Calculated properties

Q: What does rSCAN give for rhombohedral AuAg₃In (R3m, rhombohedral) (under biaxial strain of -1.5% in the (0001) plane)?
A: The computed bandgap energy is 0.0 eV.

Task: estimate the MACE-MPA-0 (machine-learned potential) result for trigonal In₂AlBi₃ (P3m1, trigonal).
Answer: c44 10.19 GPa, isotropic Poisson ratio (VRH) 0.350, polycrystalline P-wave velocity 2.715 km s⁻¹, speed of sound (shear waves, polycrystal) 1.305 km s⁻¹ and θD^el 130.8 K